{"compound": "hexagonal Au₃PtSr₄As₄", "space_group": "No. 194", "system": "Srᵢ⁰, pure-element reservoirs, 24-atom supercell", "method": "SevenNet-0 (machine-learned potential)", "formation energy [eV]": 1.2}
{"compound": "tetragonal HfSr₂O₄", "space_group": "No. 138", "method": "PBEsol", "unit-cell parameter a [Å]": 5.792, "c lattice constant [Å]": 12.49}
{"compound": "6H-carborundum", "system": "V(C)⁰ (site 3 of 3), supercell size: 48 atoms, chemical potential limit: C-rich", "method": "LDA", "remark": "doubtful: it includes the strain energy of another functional's geometry", "formation energy [eV]": 4.0}
{"compound": "orthorhombic NbTi₂N₃", "space_group": "No. 71", "method": "PBE", "unit-cell parameter a [Å]": 3.036, "unit cell dimension b [Å]": 4.311, "c lattice constant [Å]": 9.168}
{"compound": "γ-tin(IV) nitride", "system": "V(Sn)⁰ (6-fold site), 28-site supercell", "method": "PBEsol", "net spin magnetic moment per cell [μ_B]": 4.002, "max. atomic spin moment m_s [μ_B]": 0.405}
{"compound": "trigonal TaWS₃Se", "space_group": "No. 156", "system": "S(Ta)⁰ (next to 6 S), 36-site supercell", "method": "r²SCAN+D3(BJ)", "avg. 1NN radial relaxation around the defect (+ outward, − inward) [Å]": 0.125, "maximum host-atom displacement [Å]": 0.264}
{"compound": "hexagonal WSiC₂", "space_group": "No. 186", "method": "PBE", "D(E) averaged from about 0.4 eV below to about 0.4 eV above E_F [states/eV per atom]": 0.398}
{"compound": "LaY", "space_group": "R-3m", "system": "(10-10) surface, 6.4 Å film", "method": "PBE", "mean nearest-neighbor separation [Å]": 3.406, "separation of the film's two opposite outermost atomic planes [Å]": 5.768, "minimum interatomic distance [Å]": 3.335}
{"compound": "tetragonal Zr₂PbSrO₆", "space_group": "No. 99", "method": "PBE", "density ρ [g/cm^3]": 6.423, "mean nearest-neighbor separation [Å]": 2.165, "unit-cell parameter a [Å]": 5.889, "c lattice constant [Å]": 4.274, "Zr–neighbour distance averaged over the 5 closest atoms [Å]": 2.079}
{"compound": "cubic Ti₄CN₃", "space_group": "No. 221", "system": "Nb(Ti) (next to 6 N), 25% Nb-doped", "method": "LDA", "D(E) averaged from about 0.4 eV below to about 0.4 eV above E_F [states/eV per atom]": 0.370}
{"compound": "MgCu4Sn", "space_group": "F-43m", "system": "Pb substituting for Sn, 1 in 4", "method": "PBE", "unit-cell parameter a [Å]": 7.115, "mean distance between the dopant and its 16 nearest neighbours [Å]": 3.009, "volumetric strain based on volume per atom [%]": 1.204}
{"compound": "trigonal titanium monoaluminide(101̄0) surface", "space_group": "No. 164", "system": "7.7 Å slab", "method": "PBE", "mean nearest-neighbor separation [Å]": 2.750, "separation of the film's two opposite outermost atomic planes [Å]": 5.679, "minimum interatomic distance [Å]": 2.733}
{"compound": "CsCl-type RhAl", "system": "Zn(Al), 1 out of 16", "method": "MACE-MPA-0 (machine-learned potential)", "energy of substitution [eV]": 1.0}
{"compound": "2H-tungsten telluride", "space_group": "No. 194", "system": "atomically thin sheet, N = 4 layers", "method": "PBE+SOC", "ionization energy [eV]": 4.4}
{"compound": "MgGaAlO4", "space_group": "Imma", "system": "neutral Mg vacancy, 28-atom cell", "method": "PBEsol", "avg. 1NN radial relaxation around the defect (+ outward, − inward) [Å]": 0.114, "maximum host-atom displacement [Å]": 0.146}
{"compound": "hexagonal WNbS₄", "space_group": "No. 187", "system": "Ta(Nb), 11.1% Ta-doped", "method": "PBE+D3(BJ)", "unit-cell parameter a [Å]": 3.227, "c lattice constant [Å]": 12.01, "mean distance between the dopant and its 6 nearest neighbours [Å]": 2.442, "volumetric strain based on volume per atom [%]": 0.067}
{"compound": "KMnS2", "space_group": "C2/c", "system": "(001) surface, 7.3 Å film", "method": "PET-OMat-S (machine-learned potential)", "specific surface energy [J m⁻²]": 0.5}
{"compound": "hexagonal VZr₆Te₂", "space_group": "No. 189", "method": "PET-MAD-S 1.6 (machine-learned potential)", "E_form [eV per atom]": -0.5}
{"compound": "trigonal W₂Ta₂CN₃(112̄0) surface", "space_group": "No. 156", "system": "7.3 Å slab", "method": "r2SCAN", "D(E) averaged from about 0.2 eV below to about 0.2 eV above E_F [states/eV per atom]": 0.402}
{"compound": "WZ indium(III) phosphide(112̄0) surface", "system": "8.4 Å slab", "experiment": "InP (F-43m): ionisation energy 5.7 eV (photoemission threshold)", "method": "r2SCAN", "ionization energy [eV]": 5.6}
{"compound": "orthorhombic InAlGa₂Sc₆N₁₀", "space_group": "No. 38", "method": "r2SCAN", "cell volume per atom [Å3/atom]": 11}
{"compound": "trigonal In₃Ag₅(112̄0) surface", "space_group": "No. 164", "system": "6.2 Å slab", "method": "LDA", "remark": "doubtful: it includes the strain energy of another functional's geometry", "specific surface energy [J m⁻²]": 0.9}
{"compound": "trigonal Sb₂STe₂", "space_group": "No. 156", "method": "PBE+D3(BJ)", "unit-cell parameter a [Å]": 4.138, "c lattice constant [Å]": 28.77}
{"compound": "trigonal MoWSSe₃", "space_group": "No. 156", "system": "V(Se)⁰ (site 2 of 3), pure-element reservoirs, 24-atom supercell", "method": "PET-OMat-S+D3(BJ) (machine-learned potential)", "formation energy [eV]": 3.3}